Simulation summary

compound & space group & case & theory & remark & energy of formation [eV] \\
\hline
PtCu3Al3 & R3m & neutral Al vacancy (next to 6 Al and 6 Cu), 28-atom cell, from the pure elements & HSE06 hybrid DFT & doubtful: it includes the strain energy of another functional's geometry & 1.2 \\
Nb$_{4}$ZnSi & P4/mcc, tetragonal & Zn$_{Si}^{0}$, 24-atom host supercell, chemical potentials taken from the elemental phases & HSE06 hybrid DFT & doubtful: it includes the strain energy of another functional's geometry & 2.2 \\
Ga$_{5}$AlPAs$_{5}$ & Cm, monoclinic & V$_{As}^{0}$ (site 4 of 5), 36-atom host supercell, chemical potentials taken from the elemental phases & GAM & doubtful: it includes the strain energy of another functional's geometry & 2.6 \\
Nb2Ru3Ni3Al4 & P1 & neutral Al vacancy (next to 5 Al, 1 Nb, 4 Ni and 4 Ru), 36-atom cell, from the pure elements & r2SCAN+rVV10 & - & 2.9 \\
YNb$_{2}$Pd$_{9}$ & I4/mmm, tetragonal & V$_{Pd}^{0}$ (site 3 of 4), 24-atom host supercell, chemical potentials taken from the elemental phases & DFT (PBEsol) & - & 2.1 \\
MgCd$_{5}$Te$_{6}$ & P-4m2, tetragonal & Mg$_{Cd}^{0}$ (site 1 of 3), 24-atom host supercell, chemical potentials taken from the elemental phases & BEEF-vdW & - & -0.9 \\
Rb$_{2}$PtH$_{4}$ & P4$_{2}$/mnm, tetragonal & V$_{Pt}^{0}$, 56-atom host supercell, chemical potentials taken from the elemental phases & MACE-MPA-0 (machine-learned potential) & - & 3.2 \\
Co$_{2}$Ni$_{2}$Si$_{3}$Ge$_{5}$ & Cm, monoclinic & Ge$_{Si}^{0}$ (site 2 of 3), 36-atom host supercell, chemical potentials taken from the elemental phases & HSE06 hybrid DFT & doubtful: it includes the strain energy of another functional's geometry & 0.2 \\
FeIrGa & P-62m, hexagonal & O$_{i}^{0}$, 27-atom host supercell, chemical potentials taken from the elemental phases & r2SCAN meta-GGA & - & -0.2 \\
In$_{2}$Ga$_{2}$S$_{3}$Se$_{3}$ & R3, rhombohedral & S$_{Se}^{0}$, 40-atom host supercell, chemical potentials taken from the elemental phases & DFT (PBEsol) & - & -0.2 \\
Ba$_{3}$Sc$_{2}$O$_{7}$ & I4/mmm, tetragonal & Ba$_{i}^{0}$, 24-atom host supercell, chemical potentials taken from the elemental phases & r2SCAN meta-GGA & - & -2.7 \\
Sc$_{6}$PtTe$_{2}$ & P31m, trigonal & N$_{i}^{0}$, 27-atom host supercell, chemical potentials taken from the elemental phases & DFT (PBEsol) & - & -2.1 \\
La$_{6}$GeAs$_{3}$S$_{2}$ & P-1, triclinic & V$_{As}^{0}$ (site 1 of 2), 36-atom host supercell, chemical potentials taken from the elemental phases & HSE06 hybrid DFT & doubtful: it includes the strain energy of another functional's geometry & 3.8 \\
FrIBrCl & R3m, rhombohedral & Cl$_{i}^{0}$, 32-atom host supercell, chemical potentials taken from the elemental phases & HSE06 hybrid DFT & - & 0.9 \\
BaRh$_{6}$Ge$_{4}$ & P-6m2, hexagonal & Ge$_{i}^{0}$, 33-atom host supercell, chemical potentials taken from the elemental phases & PET-MAD-S 1.6 (machine-learned potential) & - & 3.0 \\
La$_{2}$Rh$_{4}$CuSn$_{3}$ & P-4m2, tetragonal & V$_{La}^{0}$, 30-atom host supercell, chemical potentials taken from the elemental phases & optB88-vdW & doubtful: it includes the strain energy of another functional's geometry & 3.5 \\